## Si(100)-2×1 surface saturated with H–Si–Si–OH dimers, all oriented the same way within a row, Mo atom (bonded to 2 O and 2 Cl, and to O of the surface) of intact adsorbed MoO2Cl2, adsorbed at a surface density of 0.85 × 10¹⁴ per cm²
PBEsol ΔSCF on r2SCAN+rVV10 geometries results
remark: its lab check passed, but had no case like this; its calibration, in a metal, may not carry over; at best metastable, as a reacted form is lower; less sure, as electrons probably drifted into a level that the hole pulls down; functionals disagree widely; less sure for a transition metal in a compound
Mo 3d5/2 core-level binding energy (CLBE, from the surface's pre-adsorption vacuum level, aligned to one measured peak): 235.45 eV

## unfunctionalized TiN(100), ordered monolayer of the thiol C11H24OS (R-SH → RS* + ½ H2, R = 11-hydroxyundecyl), 4.48 molecules/nm², 2 per cell
BEEF-vdW on rev-vdW-DF2 geometries results
remark: not checked against measurements
reaction energy per molecule relative to the uncoated surface and gas-phase molecules (negative = favorable): -1.64 eV
work function of the bare surface: 3.14 eV